C$_{4}$H$_{4}$Mn$_{3}$O$_{10}$P$_{2}$ [P$\bar{1}$, triclinic] | r²SCAN+U+rVV10 | valence-band hole effective mass at an angle of 4° to a: 5.1 m0
La1 Pd1 Sn2 [Cmcm, orthorhombic] | r2SCAN | DOS at the Fermi level: 0.42 per eV per atom
Mn3 Ni12 W1 [P4/mmm, tetragonal] | r2SCAN | maximum spin moment within an atomic sphere: 3.65 μ_B
Nb3FeN [Cmcm] | r2SCAN | mean Nb Bader volume: 14.6 Å^3 | mean Fe Bader volume: 16.2 Å^3 | mean N Bader volume: 10.2 Å^3
Cl1 H6 N2 Rb1 [Ibam, orthorhombic] | r²SCAN+rVV10 | electron effective mass m$_{e}$* along the b direction: 0.42 m0 | electron m* (∥ a): 0.43 m0 | electron effective mass along c: 0.45 m0
Cu2 In1 S1 Te2 [Cc, monoclinic] | r²SCAN+rVV10 | shear modulus G: 18.9 GPa | modulus of elasticity in tension: 51.4 GPa | Poisson's ratio: 0.36 | crystallographic density D$_{x}$: 5.92 g cm⁻³ | bulk modulus B: 62.0 GPa | A^U: 0.98
Pd1 Yb3 [Pnma, orthorhombic] | r2SCAN | heat of formation: -0.5 eV per atom
Rh2In9 [P21/c] | r2SCAN | calculated band-gap energy: 0.0 eV
Ca1 Cu1 In5 [P4/mmm, tetragonal] | r2SCAN | real part of the dielectric function at 633 nm: -24 | Im(ε) at 633 nm: 22
ZrAu6Zn [C2/m] | r2SCAN | real part of the dielectric function at 633 nm: -2.2 | Im(ε) at 633 nm: 23
CeIrH6 [R-3m] | r2SCAN | calculated minimum vertical gap between the valence and conduction bands: 1.01 eV | calculated band-gap energy (incl. SOC): 0.85 eV
SrCeAs2 [P63/mmc] | r²SCAN+rVV10 | arsenic 4p band centre (filled states only, valence band top at zero): -1.29 eV